Computed values

According to r2SCAN on HSE06 geometries, the Hf_Al–Mg_Al center in sapphire (Al2O3) (charge -1, spin 1/2, about C3 symmetry, nucleus: Al with 6 O at 1.82 to 2.00 Å, 2.9 Å from the atom with the most spin, mean of 3 alike) has a ²⁷Al quadrupolar coupling constant of 3.89 MHz and a spin density integrated over the atom's Voronoi cell of 0.003 electrons.
At the DD-PBE0 on HSE06 geometries level, O on N's site next to Zr on Al's site in wurtzite AlN (space group P63mc) (charge 0, spin 1, about Cs symmetry, nucleus: Al with 4 N at 1.85 to 1.90 Å, 3.33 Å from the atom with the most spin) (remark: the ground state is unsure) shows a ²⁷Al quadrupolar coupling constant of -3.21 MHz and a spin density integrated over the atom's Voronoi cell of 0.011 electrons.